a mean-field microkinetic model on r2SCAN+rVV10//rev-vdW-DF2 (worse than guessing on published processes) gives thermal atomic layer deposition of Mo on Mo(110) from MoO2Cl2 and B2H6, with MoO2Cl2 dosed first (doses: 10 Pa for 2 s then 100 Pa for 10 s, with 5 s purges) (remark: this model missed its lab check; saturation is unsure, as dense layers rebuild the surface; no growth of Mo, with solid B6O favoured; that may be false, as this functional puts deposition too far uphill; not yet steady) a net Mo loading per cycle at T = 100 °C of 0.0071 atoms/nm².